DFT results

short-circuited RuAl(001)/Zn$_{0.67}$Mg$_{0.33}$O(0001)/RuAl(001) capacitor with a wurtzite film and Al-terminated electrodes, 8 cation layers, cation-ordered alloy with the minority species in zigzag chains, CsCl-structured RuAl strained into lattice match with the film, sharp-interface monodomain model | LDA on r2SCAN+rVV10 geometries (remark: the same calculation in HSE06 missed its lab check; the electrode is strained by up to 5.9%; sensitive to the k-mesh; carriers spilled into the film in r2SCAN+rVV10, so barriers and fields reflect a pinned band edge, not the interface) | electron SBH at the interface on the tail side of the polarization vector -0.40 eV | Φ$_n$ (P pointing toward the interface) -0.69 eV | hole SBH at the interface on the tail side of the polarization vector 2.07 eV | Schottky barrier for holes Φ$_{Bp}$ (P toward the contact) 2.36 eV
elementary step COOH* + * → CO$_2$* + H* on NiAl(100) with Al termination | RPBE//rev-vdW-DF2 (remark: not checked against measurements) | ΔE$_{rxn}$ (species adsorbed separately) -0.80 eV
gas-phase reaction Zr(N(CH$_3$)$_2$)4 + CH$_3$ → Zr(CH$_3$NCH$_2$)(N(CH$_3$)$_2$)3 + CH$_4$ | PBE0-D3(BJ)//ωB97X-D3(BJ) (remark: the same calculation in ωB97M-V missed its lab check on activation energies) | enthalpy barrier at 298 K with respect to the free reactants on the doublet potential energy surface 15.1 kJ/mol
4H-SiC (P63mc) with V on 2.78% of the C sites (1.3×10²¹ cm⁻³), periodic array of neutral dopants, site beside 4 Si (hexagonal), at the undoped r2SCAN lattice, site symmetry m, no spin-orbit coupling | HSE06 on r2SCAN geometries (remark: not checked against measurements; another form is close in energy, and other methods may prefer it; other states lie between the host-like edges) | calculated bandgap shift upon doping, measured between the host-like band edges 0.094 eV | calculated E$_g$ between filled and empty bands (doped supercell, sampled k-points) 1.215 eV
aluminum nitride, vacancy–carbon complex (V$_{Al}$–C$_{N}$), spin state with total moment 1 μB for defect charge +3 and 0 μB for defect charge +2 | r²SCAN (remark: it has rearranged away from the named sites; the same atoms are lower as another defect; an unsure charge correction; this method missed its lab check) | triple donor level (3+/2+) above E$_v$ 0.44 eV | triple donor level (3+/2+) below E$_c$ 4.46 eV
amorphous Zr$_2$Al$_2$O$_7$ with one added Ni atom, q = +3, E$_F$ = E$_g$/2 above the VBM, average of the lowest-energy sites of all cells | PBEsol on r2SCAN geometries (remark: not checked against measurements; a learned potential made the glass) | dissolution energy relative to bulk Ni 2.80 eV | solution energy (atomic Ni reference) -2.66 eV
Si(100)(2×1) with two H atoms per dimer (one on each Si), etch step (*Si)SiI3 + I2(g) → *SiI + SiI4(g) (I2 breaking the last Si-Si back bond; once the site has reacted with 2 HI), simulation cell of 1.18 nm² | r2SCAN+rVV10 (remark: may include the relief of strain in an etched pit) | Si–I distance of the newly created bond at the product geometry 2.54 Å
monoclinic hafnium oxide (P2$_1$/c, No. 14), lanthanum–lanthanum complex (La$_{Hf}$–La$_{Hf}$), charge -1, spin 1/2, about C1 symmetry, nucleus: La with 7 O at 2.24 to 2.44 Å, part of the defect, 4.36 Å from the atom with the most spin | PBEsol on HSE06 geometries (remark: this charge is never the stable one; the isotropic part lacks core polarization) | A$_{iso}$(¹³⁹La) 5.88 MHz | ¹³⁹La dipolar hyperfine term A$_{dip}$ (A∥ = A$_{iso}$ + 2A_dip) 6.20 MHz